Simulation summary

KRbHfCl₆ (F4̄3m, #216) by LDA (remark: doubtful: it includes the strain energy of another functional's geometry) → energy of mixing from Rb2HfCl6 and K2HfCl6 in the Fm-3m structure 0.532 meV/atom